{"formula": "WMo2VS8", "sg": "P3m1", "case": "neutral S vacancy (site 6 of 8), 36-atom cell", "xc": "r²SCAN+D3(BJ)", "DOS within ~0.4 eV of EF [states/eV per atom]": 0.133, "spin polarization around the Fermi energy [%]": -39.51, "total spin magnetic moment of the cell [μ_B]": 2.885, "largest local magnetic moment (spin contribution) [μ_B]": 0.945}